Simulation summary

1. Ta₁₄Pt [P4₂/mnm]: DFT (r2SCAN) electronic DOS at the Fermi energy 0.69 per eV per atom
2. Sc₂VO₅ [Pna2₁]: r2SCAN+U E_form -3.37 eV per atom